First-principles data

PET-OMAD-S (machine-learned potential) predicts that tetragonal Sn3Si in I-42d has a volume of 24.0 Å³/atom.